DFT results

KCrCO7P [P21, monoclinic]; r2SCAN+U shifted to the HSE06 gap; refractive index at long wavelengths: 1.85; electronic permittivity: 3.42; refractive index at 589 nm: 2.01; birefringence at long wavelengths: 0.250; birefringence at 589 nm: 0.327; onset of direct absorption at 1 per μm: 2.39 eV
CrLiFr2Cl6 [P-3m1, trigonal]; HSE06; calculated least direct gap: 4.32 eV; calculated band gap with spin-orbit coupling: 4.22 eV
Au4InSn3 [P2/c]; r2SCAN; nearest neighbours (Au–In): 2.84 Å; nearest neighbours (Au–Sn): 2.84 Å
Ir12Rh3Fe [P4/mmm, tetragonal]; r2SCAN; states at the Fermi level per eV per atom of its element (Fe 3d): 0.53; states at the Fermi level per eV per atom of its element (Rh 4d): 0.88; states at the Fermi level per eV per atom of its element (Ir 5d): 0.87
C10H7ClN4 [P-1, triclinic]; HSE06; calculated band gap: 3.5 eV
Sc2Rh3Sn [P-3m1]; r2SCAN; log moment slope with log volume: 6.74; hydrostatic bulk modulus: 163 GPa
La4Au3Ga [Pmm2]; r2SCAN; mean Bader charge (La): 1.43 e; mean Bader charge (Au): -1.52 e; mean Bader charge (Ga): -1.17 e
SnAlPt2 [P21/m, monoclinic]; r2SCAN; states at the Fermi level: 0.31 per eV per atom
Bi4PtRh [P21/c, monoclinic]; r2SCAN+rVV10; interband ε2 (0.5 eV): 57; interband ε2 (0.75 eV): 27; interband ε2 (1 eV): 38; interband ε2 (1.25 eV): 49; interband ε2 (1.5 eV): 39; interband ε2 (2 eV): 35
Zn5IrNi4 [P4/mmm, tetragonal]; r2SCAN (remark: metallic, and in good metals electrons carry most of the heat); bulk over shear modulus: 3.21; longitudinal sound speed: 4.94 km/s; transverse sound speed: 2.32 km/s; mean sound speed: 2.61 km/s; Debye temperature: 340 K; minimum lattice thermal conductivity: 1.0 W/(m K)
YRh4ZnAl2 [P4/mmm]; r2SCAN; field gradient Vzz (Y): 1.57 ×10²¹ V/m²; field gradient's asymmetry (Y): 0.00; field gradient Vzz (Rh): -3.37 ×10²¹ V/m²; field gradient's asymmetry (Rh): 0.03; field gradient Vzz (Zn): 0.27 ×10²¹ V/m²; field gradient's asymmetry (Zn): 0.00
CuMnS2 [Pmma]; r2SCAN; states at the Fermi level: 0.27 per eV per atom
CaSc2Au4In [R-3m]; r2SCAN; unscreened plasma energy of free electrons: 3.49 eV; least unscreened plasma energy over polarisations: 3.40 eV; lowest plasmon: 11.78 eV; plasmonic quality −ε1/ε2 at 633 nm: 0.36; sunlight absorbed by an opaque piece: 37 %; daylight through a 10 nm film: 31 %
In7PdSr2 [P-4m2, tetragonal]; r2SCAN; electrons per atom (filled shells, Pd 4d): 9.4; band centre from the Fermi level (filled shells, Pd 4d): -2.53 eV; electrons per atom (filled shells, In 5s): 1.1; band centre from the Fermi level (filled shells, In 5s): -5.88 eV; electrons per atom (filled shells, In 5p): 2.3; band centre from the Fermi level (filled shells, In 5p): -2.86 eV
Pb2Pu2O7 [Cm]; r2SCAN+U; magnetic moment: 0.5 μB/atom
Mo5Nb4Hf [P4/mmm, tetragonal]; r2SCAN; width of hyperbolic range: 0.00 eV; mean interband ε2 from 800 to 2500 nm: 39
C15H10N4 [P-1]; r2SCAN+rVV10; elastic constant (C24): -2.3 GPa; elastic constant (C25): -0.5 GPa; elastic constant (C26): 1.6 GPa; elastic constant (C34): 5.5 GPa; elastic constant (C35): 1.7 GPa; elastic constant (C36): 1.5 GPa
Y2W2O9 [P-1]; r2SCAN; electron mass (at 24° from the normal to the ac plane): 2.8 m_e; electron mass (at 17° from c): 5.4 m_e; electron mass (at 16° from [110]): 22 m_e
AlAu4Mg2Sr [R-3m, rhombohedral]; r2SCAN; nearest neighbours (Au–Al): 2.66 Å; nearest neighbours (Mg–Au): 2.70 Å; nearest neighbours (Sr–Au): 3.30 Å
ZnNiHf2N [P4/nmm, tetragonal]; r2SCAN; colour CIELAB (L*): 80; colour CIELAB (a*): -1; colour CIELAB (b*): 9; colour CIELAB (C*): 9
HgK4As2 [R-3m, rhombohedral]; r2SCAN+rVV10; field gradient Vzz (As): 15.1 ×10²¹ V/m²; field gradient's asymmetry (As): 0.00; quadrupole coupling size (As): 114 MHz; highest NQR line (As): 56.9 MHz
Ag4EuSb2 [R-3m, rhombohedral]; r2SCAN; electrons per atom (filled shells, Eu 5d): 1.7; electrons per atom (filled shells, Eu 4f): 6.9; band centre from the Fermi level (filled shells, Eu 4f): -0.35 eV; electrons per atom (filled shells, Ag 4d): 9.9; band centre from the Fermi level (filled shells, Ag 4d): -5.13 eV; electrons per atom (filled shells, Sb 5s): 1.6
ScCsSiS4 [P21/m, monoclinic]; r2SCAN with spin–orbit coupling; r2SCAN gap with the coupling: 2.26 eV
Pt2VTa5 [P-4m2, tetragonal]; r2SCAN; bulk modulus: 234 GPa
InY3Na4O8 [R-3m, rhombohedral]; r2SCAN with spin–orbit coupling; valence spin splitting: 0.00 meV; valence spin splitting coefficient α: 0.00 eV Å; conduction spin splitting: 0.00 meV; conduction spin splitting coefficient α: 0.00 eV Å
CuNa2Si4O10 [P-1, triclinic]; r2SCAN shifted to the HSE06 gap; refractive index at 589 nm (at 33° from b): 1.53; refractive index at 589 nm (at 14° from a): 1.56; refractive index at 589 nm (at 28° from c): 1.57
La4Pt2In5 [P2/m]; r2SCAN; permittivity at 633 nm (ε1): -5.5; permittivity at 633 nm (ε2): 15
Au3Er3Sb4 [I-43d, cubic], 121Sb Mössbauer spectroscopy; r2SCAN; isomer shift against InSb (Sb): 0.48 mm/s; quadrupole coupling (Sb): 9.62 mm/s; field gradient Vzz (Sb): -21.9 ×10²¹ V/m²; field gradient's asymmetry (Sb): 0.00
Mn3V(PO4)6 [R3]; r2SCAN+U; states at the Fermi level per eV per atom of its element (Mn 3d): 0.10; states at the Fermi level per eV per atom of its element (V 3d): 0.027; states at the Fermi level per eV per atom of its element (P 3p): 0.004; states at the Fermi level per eV per atom of its element (O 2p): 0.52
Ba2Bi4Sb [I4/mmm], 121Sb Mössbauer spectrum; r2SCAN+rVV10; isomer shift against InSb (Sb): -2.52 mm/s; quadrupole coupling (Sb): -13.36 mm/s; field gradient Vzz (Sb): 30.5 ×10²¹ V/m²; field gradient's asymmetry (Sb): 0.00
Tl3KCs2F6 [C2/m, monoclinic]; r2SCAN; formation energy: -2.3 eV/atom
NpOCl2 [Immm]; HSE06; calculated least direct gap: 3.60 eV